Formula & Symmetry & Case & Theory & Remark & EA [eV] & lab value \\
\hline
GaInSeTe & C2 & (100) slab, t_film = 12.7 Å & DFT-LDA & - & 4.5 & - \\
ordered Zr0.5Ti0.5S2 & P21/m & (010) slab, t_film = 5.5 Å & DFT (PBEsol) & - & 5.6 & - \\
Al2Si2Sr & P-3m1 & (11-20) slab, t_film = 8.4 Å & WC & - & 3.2 & - \\
berndtite (S2Sn) & P-3m1 & 2D form, 2-layer-thick film & PBE+D3(BJ) & - & 5.2 & S2Sn (P-3m1): electron affinity 4.24 eV \\
Na2CoGaO4 & C2/m & (010) surface, 4.4 Å film & r²SCAN+rVV10 & - & 3.6 & - \\
3R-S2W & R3m & 2D form, 2-layer-thick film & HSE06@PBE & doubtful: the step to a band edge, which was taken from another method's bands, may not hold here & 3.5 & - \\
Mg2ZnO3 & Immm & (001) surface, 9.1 Å film & WC & - & 2.7 & - \\
CdI2-type HfS2 & - & 2D form, 5-layer-thick film & HSE06 hybrid DFT & - & 5.0 & - \\